First-principles data

r2SCAN run on Ru4NiPd3P4 (#215) finished: calculated energy band gap = 0.00 eV
r2SCAN run on Zr2MnTi3Nb3Au3 (#35) finished: calculated energy band gap = 0.00 eV